| compound | space group | case | theory | average electron effective mass [m0] |
|---|---|---|---|---|
| lanthanum bismuth aluminum oxide LaBiAl₂O₆ | Fm3̄m | - | GGA-PBEsol | 0.24 |
| sulvanite Cu3NbS4 | P-43m | +2% uniaxial strain along [001], other dimensions held | LDA | 1.17 |